Simulation summary

[DFT-r2SCAN] tetragonal Nb6MnRu (No. 139): bulk elastic modulus = 175 GPa
[r2SCAN+rVV10] tetragonal CsRbK2OCl2 (No. 107): number of electrons in occupied 2p states per O atom = 5.4, mean energy of the filled oxygen 2p states measured from the valence band edge = -0.47 eV, number of electrons in occupied 3p states per Cl atom = 5.8, mean energy of the filled chlorine 3p states measured from the valence band edge = -4.16 eV
[DFT-r2SCAN] tetragonal Zr2CoPt3Si4 (No. 115): number of electrons in occupied 3p states per Si atom = 3.0, silicon 3p band centre (filled states only, Fermi level at zero) = -4.61 eV
[r2SCAN+rVV10] CaLa2Se4 (Fd-3m): atomic volume = 34.0 Å³/atom
[DFT-r2SCAN] rhombohedral Y5S4 (No. 166): calculated energy gap = 0.00 eV
[DFT-r2SCAN] monoclinic AgBiP2O7 (No. 14): calculated SOC-corrected minimum direct gap = 2.88 eV
[DFT-r2SCAN] orthorhombic CaMgRh (No. 62): magnitude of CQ(Mg) = 2.51 MHz, Mg NQR frequency ν_NQR (highest line) = 0.751 MHz, electric field gradient (EFG) Vzz at rhodium nuclei = -2.66 ×10²¹ V/m², ηQ(Rh) = 0.15
[DFT-r2SCAN] Ca2Ag3InGe4 (P-4m2): intraband plasma frequency = 4.30 eV, rms Fermi velocity ⟨v_F²⟩^(1/2) = 7.76 ×10⁵ m/s, ρ0λ product = 22.2 ×10⁻¹⁶ Ω m², minimum unscreened plasma frequency = 1.89 eV, Drude plasma energy (maximum over directions) = 5.10 eV, resistivity–mean free path product along the best axis = 16.3 ×10⁻¹⁶ Ω m²
[DFT-r2SCAN] Sc2SbSe (P-6m2): absorption cross section per particle volume (C_abs/V) for a small sphere immersed in water, 400 to 700 nm = 15 μm²/μm³, absorption cross section per particle volume (C_abs/V) for a small sphere immersed in water, 700 to 1350 nm = 8.1 μm²/μm³
[r2SCAN+rVV10] monoclinic Sr2InBiAs (No. 11): atomic volume = 31.3 Å³/atom
[r2SCAN+rVV10] monoclinic Tl2LaNpSe4 (No. 10): formation energy per atom = -1.50 eV per atom
[DFT-r2SCAN] RhZn4 (I4/m): optical reflectivity R at 450 nm = 50 %, optical reflectivity R at 550 nm = 55 %, optical reflectivity R at 633 nm = 58 %, optical reflectivity R at 650 nm = 58 %
[r2SCAN+U shifted to the HSE06 gap] triclinic V2O2F3 (No. 2): static refractive index n(0) = 2.19, high-frequency dielectric constant = 4.78, refractive index n (λ = 589 nm) = 2.67, optical birefringence (λ → ∞) = 0.277, 589 nm birefringence = 0.734, direct-transition absorption onset at α = 1 × 10⁴ cm⁻¹ = 2.17 eV
[r2SCAN+rVV10] C16H48Si8 (P-1): C24 = -1.1 GPa, C25 = -1.7 GPa, C26 = -1.8 GPa, C34 = -2.6 GPa, C35 = 1.6 GPa, C36 = -0.2 GPa
[DFT-r2SCAN] hexagonal EuCuSb (No. 194): number of electrons in occupied 5d states per Eu atom = 1.6, number of electrons in occupied 4f states per Eu atom = 6.9, europium 4f band centre (filled states only, Fermi level at zero) = -0.34 eV, number of electrons in occupied 3d states per Cu atom = 9.8, copper 3d band centre (filled states only, Fermi level at zero) = -3.31 eV, number of electrons in occupied 5s states per Sb atom = 1.5
[DFT-r2SCAN] orthorhombic Ta2MnB2 (No. 71): atomic volume = 11.3 Å³/atom